{"compound": "Mo3S4Se2", "space_group": "Cm", "system": "sheet, 2 layers", "method": "HSE06@PBE", "theoretical minimum direct band gap [eV]": 1.872}
{"compound": "InN₄Sc₃(1 1 0) surface", "space_group": "P4/mmm, no. 123", "system": "9.1 Å film", "method": "HSE06+D3(BJ)-ATM", "theoretical minimum direct band gap [eV]": 2.013}